Simulation summary

1. Rh on Ni's site in amorphous Ni55W45, mean over sites: RPBE on r2SCAN geometries (remark: not checked against measurements; a learned potential made the glass; some hops end in hardly any well; sites were chosen for an easy hop of the host's atom) activation barrier for a jump into an adjacent vacant Ni site 0.70 eV